First-principles data

F substituting for O in an orthorhombic Hf₀.₅Zr₀.₅O₂ stack between TiN(111) electrodes with 5.6 nm⁻² excess O, 7.1 Å from the electrode's outer plane at interface 1, in the orthorhombic Hf0.5Zr0.5O2, at a site bonded to 2 Hf + 1 Zr, 6.3×10¹³ per cm² / LAK (remark: one site in one model) / number of Bader electrons that the electrode gains from the defect 0.01 / Bader charge of the F atom -0.82 e
amorphous mixed oxide of indium, gallium and zinc in the atomic proportions 5:1:6, In atom (bonded to 6 O at 2.05 to 2.42 Å), defect-free, quenched sample 3 / r²SCAN with semicore states (remark: such values missed their lab check, which had only other elements; a learned potential made the glass) / quadrupole coupling C_Q of ¹¹⁵In 254 MHz
Ta(NtBu)(NEt2)3 adsorbed on hydroxylated bixbyite Y2O3(111), with 3.1 bridging OH per nm², coverage 0.52 per nm², intact / r²SCAN+rVV10 / net Bader charge on the adsorbate -0.07 e / vacuum level shift on adsorption -0.15 eV
an isolated pair of neutral Ag and Pt atoms, lowest electronic state found, classical scattering by the repulsive part of the potential, by centre-of-mass energy / scalar-relativistic MP2 (remark: not checked against measurements) / momentum-transfer cross section (at 100 eV) 5.42 Å² / momentum-transfer cross section (at 300 eV) 3.57 Å²
non-crystalline Al₂O₃ with 7.2 surface OH groups per square nanometer, reaction EtI → I* + C2H5* (EtI = iodoethane), 1.11 nm² cell / HSE06-D3(BJ)//r²SCAN+rVV10 (remark: not checked against measurements; one patch of a glass that a learned potential made; other bonds change too; the slab has a lower form) / reaction energy (from the separated reactants to the adsorbed products, with the surface annealed) -0.51 eV
Co (cobalt metal) (P6₃/mmc, No. 194), (0001) cleavage with Cu replacing Co atoms at the fracture plane, 4.78 Cu per nm² or 1 per 4 primitive cells of the plane, neutral cell, cut between atomic planes 1.98 Å apart / r²SCAN+rVV10 on rescaled PBEsol geometries (remark: the same calculation in PBEsol missed its lab check) / change in the relaxed work of separation per Cu atom (its segregation energy from the crystal to the new surface, negative if it embrittles) -0.27 eV / relative change in the relaxed work of separation (from the pure crystal's) -4.1 %
freestanding (101̄0)-oriented film of wurtzite ZnO (P63mc, 6 cation layers thick), 2×1 cell, with 2 × (O replaced by 2 F) on each face per 34 Å² cell / r²SCAN+rVV10 (remark: not checked against measurements) / mean bond length in cation layer 1 (counted from the surface, mean of both faces) 1.962 Å / mean bond length in cation layer 2 (counted from the surface, mean of both faces) 1.967 Å / mean bond length in cation layer 3 (counted from the surface, mean of both faces) 1.970 Å
MnP-type NiSi(010) / one sheet of h-BN / MnP-type NiSi(010) junction, listed from the bottom up, matched at 3:16:3 surface cells, strained by up to 2%, each crystal's close-packed rows turned from the last one's by 10° then 10°, taking the sheet's zigzag rows / r²SCAN+rVV10 (remark: an idealized interface; a layer is distorted or partly rebuilt; a lower structure may exist) / net Bader charge per area of the lower NiSi 0.1 e/nm² / net Bader charge per area of the h-BN -0.1 e/nm² / net Bader charge per area of the upper NiSi 0.1 e/nm²